DFT results

HfMn3Rh4 (space group Im-3m) was studied in r2SCAN, where its d(log moment)/d(log volume) equals 0.36 and its bulk modulus under hydrostatic loading equals 183 GPa. Y4Fe4Al (space group C2/m) was studied in r2SCAN, where its d(log moment)/d(log volume) equals 0.96 and its bulk modulus under hydrostatic loading equals 66.5 GPa. Within r2SCAN, VPd6Te (space group P4/mmm) is found to have a d(log moment)/d(log volume) of 1.38 and a bulk modulus under hydrostatic loading of 157 GPa. NbVS2 (space group Pnma) was studied in r2SCAN, where its d(log moment)/d(log volume) equals 5.21 and its bulk modulus under hydrostatic loading equals 88.4 GPa. Ba6Zn2In (space group Immm) was studied in r2SCAN, where its d(log moment)/d(log volume) equals 0.87 and its bulk modulus under hydrostatic loading equals 14.6 GPa. ScZrZnIn (space group Pmmm) was studied in r2SCAN, where its d(log moment)/d(log volume) equals 0.45 and its bulk modulus under hydrostatic loading equals 87.3 GPa. Within r2SCAN, Yb2IrGe2 (space group C2/m) is found to have a d(log moment)/d(log volume) of -0.78 and a bulk modulus under hydrostatic loading of 86.6 GPa. Within r²SCAN+U, MnSbO4 (space group I4_1md) is found to have a d(log moment)/d(log volume) of 0.37 and a bulk modulus under hydrostatic loading of 205 GPa. Within r2SCAN, Zr6SiTe2 (space group P-62m) is found to have a d(log moment)/d(log volume) of 0.81 and a bulk modulus under hydrostatic loading of 121 GPa. FeCo4Ni8 (space group C2/m) was studied in r2SCAN, where its d(log moment)/d(log volume) equals 0.52 and its bulk modulus under hydrostatic loading equals 215 GPa. Within r²SCAN+U, NiMn3(PO4)4 (space group Pm) is found to have a d(log moment)/d(log volume) of 0.23 and a bulk modulus under hydrostatic loading of 66.8 GPa. Within r2SCAN, YCoIrGe2 (space group I-4m2) is found to have a d(log moment)/d(log volume) of 8.66 and a bulk modulus under hydrostatic loading of 136 GPa. Within r2SCAN, LaCoGe2 (space group Cmcm) is found to have a d(log moment)/d(log volume) of 3.17 and a bulk modulus under hydrostatic loading of 92.8 GPa. V6FeIr (space group Pm-3) was studied in r2SCAN, where its d(log moment)/d(log volume) equals 3.84 and its bulk modulus under hydrostatic loading equals 218 GPa. YbAgGe (space group P-62m) was studied in r2SCAN, where its d(log moment)/d(log volume) equals -0.90 and its bulk modulus under hydrostatic loading equals 76.0 GPa. Within r2SCAN, Fe4GaSb12 (space group Im-3) is found to have a d(log moment)/d(log volume) of 2.77 and a bulk modulus under hydrostatic loading of 73.8 GPa. cubic antiperovskite Ni3CuN was studied in r2SCAN, where its d(log moment)/d(log volume) equals 3.79 and its bulk modulus under hydrostatic loading equals 217 GPa. RhPt12Zn3 (space group P4/mmm) was studied in r2SCAN, where its d(log moment)/d(log volume) equals 3.42 and its bulk modulus under hydrostatic loading equals 243 GPa. Y6C3Se2 (space group C2/m) was studied in r2SCAN, where its d(log moment)/d(log volume) equals 1.11 and its bulk modulus under hydrostatic loading equals 85.8 GPa. TaV2Se6 (space group C2/m) was studied in r²SCAN+rVV10, where its d(log moment)/d(log volume) equals 0.39 and its bulk modulus under hydrostatic loading equals 31.9 GPa. Within r²SCAN+U, Ag4NiF7 (space group P-1) is found to have a d(log moment)/d(log volume) of 0.02 and a bulk modulus under hydrostatic loading of 43.6 GPa. Within r2SCAN, HfNi9Zn2 (space group P4/mmm) is found to have a d(log moment)/d(log volume) of 1.01 and a bulk modulus under hydrostatic loading of 194 GPa. TiMnRh6 (space group P4/mmm) was studied in r2SCAN, where its d(log moment)/d(log volume) equals 0.66 and its bulk modulus under hydrostatic loading equals 232 GPa. Within r2SCAN, Co4Ga3Al (space group P4/mmm) is found to have a d(log moment)/d(log volume) of 2.87 and a bulk modulus under hydrostatic loading of 185 GPa. Within r2SCAN, ScMnCo (space group Imma) is found to have a d(log moment)/d(log volume) of 0.85 and a bulk modulus under hydrostatic loading of 103 GPa. Co4Pt (space group I4/m) was studied in r2SCAN, where its d(log moment)/d(log volume) equals 0.46 and its bulk modulus under hydrostatic loading equals 206 GPa. Hf2Co2In (space group P4/mbm) was studied in r2SCAN, where its d(log moment)/d(log volume) equals 1.34 and its bulk modulus under hydrostatic loading equals 130 GPa. Within r²SCAN+rVV10, Ba3CuAg (space group C2/m) is found to have a d(log moment)/d(log volume) of 0.53 and a bulk modulus under hydrostatic loading of 13.3 GPa. Ti2CrCo (space group P4/mmm) was studied in r2SCAN, where its d(log moment)/d(log volume) equals 2.27 and its bulk modulus under hydrostatic loading equals 143 GPa. La2Mn3RhP4 (space group P-4m2) was studied in r2SCAN, where its d(log moment)/d(log volume) equals 0.49 and its bulk modulus under hydrostatic loading equals 73.2 GPa. CrNbSe4S (space group P2_1/m) was studied in r²SCAN+rVV10, where its d(log moment)/d(log volume) equals 0.15 and its bulk modulus under hydrostatic loading equals 37.4 GPa. Within r2SCAN, Y2FeIn3 (space group P6_3/mmc) is found to have a d(log moment)/d(log volume) of 0.48 and a bulk modulus under hydrostatic loading of 72.4 GPa.